Calculations on silver at the aluminum position in sapphire (aluminum(III) oxide) (charge +1, spin 1/2, about C1 symmetry, nucleus: O with 3 Al at 1.91 to 2.06 Å and 1 Ag at 2.00 Å, 2.0 Å from the atom with the most spin) with r²SCAN on HSE06 geometries yield an electric quadrupole interaction constant eQV_zz/h of O-17 of -6.58 MHz and a N↑ − N↓ in the atom's Voronoi cell of 0.031 electrons.